DFT results

crystal & case & theory & remark & result \\
\hline
InGaZnO$_4$ quenched into the amorphous state at 270 K ps⁻¹ & O atom (bonded to 1 In, 1 Ga and 2 Zn at 1.86 to 2.44 Å), quenched, defect-free, sample ID 7 & DFT-r2SCAN & such values missed their lab check; a learned potential made the glass; the sign means little, as η is near 1 & ¹⁷O NMR quadrupolar coupling parameter C_Q 2.83 MHz; EFG asymmetry parameter η 0.93 \\
amorphous indium-gallium oxide (1:2 In:Ga) & O atom (of a hydroxyl; neighbours Ga at 1.92 Å (which has 5 O), Ga at 2.04 Å (5 O); H at 0.973 Å; 0.97 Å from the defect) at interstitial H (charge +1; as a hydroxyl; nearest metals Ga at 2.4 Å, Ga at 2.4 Å, Ga at 2.7 Å, Ga at 2.8 Å and Ga at 3.0 Å) & LAK on r²SCAN geometries & such values missed their lab check; a learned potential made the glass; includes a lasting rearrangement of the glass & ¹⁷O NMR quadrupolar coupling parameter C_Q -6.29 MHz; EFG asymmetry parameter η 0.54 \\
amorphous In-Ga-Zn oxide (In:Ga:Zn = 1:3:2) & O atom (bonded to 1 Ga and 4 Zn; to 4 Zn without the defect; 3.57 Å from the defect) at interstitial H (charge -1; as H on metal; nearest metals Zn at 1.6 Å, Ga at 2.2 Å, Zn at 2.7 Å, Ga at 2.9 Å and In at 3.0 Å) & DFT-r2SCAN & such values missed their lab check; a learned potential made the glass; usually not the lowest form at this charge & ¹⁷O NMR quadrupolar coupling parameter C_Q 3.62 MHz; EFG asymmetry parameter η 0.50 \\
amorphous In-Ga-Zn oxide (In:Ga:Zn = 2:1:1) & O atom (bonded to 2 In and 1 Ga; to 2 In and 2 Ga without the defect; 3.26 Å from the defect) at an O vacancy (charge 0; the missing O was bonded to 1 In, 1 Ga and 1 Zn; nearest metals Zn at 1.5 Å, Ga at 1.7 Å, In at 2.1 Å, Ga at 2.9 Å and Zn at 3.5 Å) & LAK on r²SCAN geometries & such values missed their lab check; a learned potential made the glass & ¹⁷O NMR quadrupolar coupling parameter C_Q -3.92 MHz \\